DFT results

Task: estimate the r²SCAN+rVV10 result for FrAmBr6 (space group R-3m).
Answer: conduction-band density-of-states effective mass 2.8 m_e, N_C (300 K) 1.2e+20 cm⁻³, separation between the lowest conduction band and the next one of the same spin 0.09 eV, hole mass 1.6 m_e, density of states effective mass of holes 2.0 m_e and 300 K effective density of valence-band states N_V 7.2e+19 cm⁻³

Task: estimate the r2SCAN result for EuClF (space group P4/nmm).
Answer: conduction-band density-of-states effective mass 0.43 m_e, N_C (300 K) 7.1e+18 cm⁻³, separation between the lowest conduction band and the next one of the same spin 0.72 eV, energy offset to the CBM of the other spin channel 0.32 eV and E(VB) − E(VB−1) in the spin channel of the valence-band maximum 0.00 eV

Task: estimate the r²SCAN+rVV10 result for Ag3PdCl7 (space group Cm).
Answer: conduction-band density-of-states effective mass 1.1 m_e, N_C (300 K) 3e+19 cm⁻³, energy of the next conduction band above the lowest one 0.46 eV, hole mass 6.9 m_e, density of states effective mass of holes 14 m_e and 300 K effective density of valence-band states N_V 1.3e+21 cm⁻³

Task: estimate the r2SCAN result for Li2PrTbO2Se2 (space group P4mm).
Answer: conduction-band density-of-states effective mass 1.4 m_e, N_C (300 K) 4.2e+19 cm⁻³, energy of the next conduction band above the lowest one 0.28 eV, hole mass 0.79 m_e, density of states effective mass of holes 3.7 m_e and 300 K effective density of valence-band states N_V 1.8e+20 cm⁻³

Task: estimate the r2SCAN result for orthorhombic ZnGeN2.
Answer: conduction-band density-of-states effective mass 0.20 m_e, N_C (300 K) 2.3e+18 cm⁻³, energy of the next conduction band above the lowest one 2.43 eV, hole mass 1.3 m_e, density of states effective mass of holes 1.7 m_e and 300 K effective density of valence-band states N_V 5.6e+19 cm⁻³

Q: What does r²SCAN+rVV10 give for C8H6N2O5W (space group P-1)?
A: The conduction-band density-of-states effective mass is 4.0 m_e, the N_C (300 K) is 2e+20 cm⁻³, the energy of the next conduction band above the lowest one is 0.01 eV, the hole mass is 33 m_e, the density of states effective mass of holes is 21 m_e and the 300 K effective density of valence-band states N_V is 2.3e+21 cm⁻³.

Task: estimate the r2SCAN result for PbLa3O6 (space group R-3).
Answer: conduction-band density-of-states effective mass 1.7 m_e, N_C (300 K) 5.5e+19 cm⁻³, energy of the next conduction band above the lowest one 1.10 eV, hole mass 8.0 m_e, density of states effective mass of holes 13 m_e and 300 K effective density of valence-band states N_V 1.1e+21 cm⁻³

Task: estimate the r²SCAN+rVV10 result for KBiCdCl6 (space group P-31c).
Answer: conduction-band density-of-states effective mass 2.1 m_e, N_C (300 K) 7.4e+19 cm⁻³, energy of the next conduction band above the lowest one 0.00 eV, hole mass 20 m_e, density of states effective mass of holes 19 m_e and 300 K effective density of valence-band states N_V 2.1e+21 cm⁻³

Task: estimate the r²SCAN+rVV10 result for C13H19ClGeN2 (space group P-1).
Answer: conduction-band density-of-states effective mass 18 m_e, N_C (300 K) 1.9e+21 cm⁻³, energy of the next conduction band above the lowest one 0.09 eV, hole mass 5.3 m_e, density of states effective mass of holes 4.7 m_e and 300 K effective density of valence-band states N_V 2.5e+20 cm⁻³

Task: estimate the r²SCAN+rVV10 result for Rb2Np2ZrS6 (space group C2/m).
Answer: conduction-band density-of-states effective mass 0.44 m_e, N_C (300 K) 7.4e+18 cm⁻³, separation between the lowest conduction band and the next one of the same spin 0.34 eV, energy offset to the CBM of the other spin channel 0.29 eV, hole mass 0.91 m_e and density of states effective mass of holes 1.2 m_e

Q: What does r²SCAN+rVV10 give for ordered Na0.8Li0.2At (space group R-3m)?
A: The conduction-band density-of-states effective mass is 0.21 m_e, the N_C (300 K) is 2.4e+18 cm⁻³, the energy of the next conduction band above the lowest one is 0.82 eV, the hole mass is 1.8 m_e, the density of states effective mass of holes is 5.0 m_e and the 300 K effective density of valence-band states N_V is 2.8e+20 cm⁻³.

Task: estimate the r²SCAN+rVV10 result for In3AsSe3 (space group Cm).
Answer: conduction-band density-of-states effective mass 0.10 m_e, N_C (300 K) 8.5e+17 cm⁻³, energy of the next conduction band above the lowest one 0.98 eV, hole mass 0.85 m_e, density of states effective mass of holes 2.7 m_e and 300 K effective density of valence-band states N_V 1.1e+20 cm⁻³